- In3Ga2AlP6 [P3m1, #156], substitutional Si impurity at the Ga site (SiGa) (site 1 of 2), 1 out of 6: revPBE+D3(BJ) theoretical E_gap (HOMO-LUMO) 0.000 eV
- Al2NP [R3m], Si substituting for Al (4-fold site), 12.5% Si: r2SCAN+D4 theoretical E_gap (HOMO-LUMO) 0.000 eV